DFT results

[MACE-MPA-0 (machine-learned potential)] La3Mn2N3P2 (space group I4/mmm): G_VRH = 77.01 GPa, modulus of elasticity (Hill average) = 197.6 GPa, elastic tensor component C11 = 236.4 GPa, elastic tensor component C12 = 111.4 GPa, elastic tensor component C13 = 96.77 GPa, elastic tensor component C33 = 284.6 GPa